interstitial H in amorphous In-Nb oxide (In:Nb = 5:1) by HISS (remark: a learned potential made the glass; leaves out levels buried in the valence band) => site-to-site spread (SD) of the occupied H Kohn-Sham eigenvalue, charge state -1 0.13 eV